Cr [Im-3m] | PBEsol | unit-cell edge length a: 2.817 Å | density: 7.724 g/cm3 | average nearest-neighbor distance: 2.440 Å; vs observed: a = 2.884 Å (bcc, 298 K), density = 7.19 g/cm³ (at STP)